Computed values

## amorphous 3:2:1 indium-gallium-zinc oxide, O atom (of a hydroxyl; neighbours Zn at 2.03 Å (which has 3 O), In at 2.23 Å (6 O); H at 0.985 Å; 0.98 Å from the defect) at interstitial H (charge +1; as a hydroxyl; nearest metals Zn at 2.4 Å, In at 2.6 Å, Zn at 2.8 Å, Ga at 3.2 Å and Ga at 3.4 Å)
r²SCAN results
remark: not checked against measurements; a learned potential made the glass; without the cell's charged background, about 0.2 eV higher per unit of positive charge; with the core hole its sign may differ
initial-state oxygen 1s core-electron binding energy minus its mean value in the film without defects: 0.36 eV
ΔE_B(O 1s, initial state) with respect to the same site in the defect-free cell: 0.53 eV

## unsupported 8-cation-layer (011) slab cleaved from ferroelectric o-Hf0.5Zr0.5O2 (Pca21), each surface takes up 3 O as peroxide per 37 Å² cell, polar direction c, Hf and Zr ordered in alternate layers
r2SCAN+rVV10 results
remark: not checked against measurements; the bare film is only metastable
ionisation energy minus that of the adsorbate-free film (taken from the bulk valence band edge, mean of both sides): 2.11 eV